Computed values

Crystal & Space group & Case & Method & Remark & Oxygen-17 hyperfine interaction tensor eigenvalue closest to zero [MHz] & ¹⁷O principal hyperfine coupling constant (middle by magnitude) [MHz] & Oxygen-17 hyperfine interaction tensor eigenvalue farthest from zero [MHz] & Core correction A_1c to the ¹⁷O Fermi-contact hyperfine coupling [MHz] \\
\hline
monoclinic HfO2 & P21/c & Ca on Hf's site next to Sn on Hf's site, charge -1, spin 1/2, about C1 symmetry, nucleus: O with 1 O at 2.16 Å and 3 Hf at 2.16 to 2.18 Å, 2.16 Å from the atom with the most spin & HSE06 hybrid DFT & this charge is never the stable one & 9.19 & 9.92 & -229 & 68.2 \\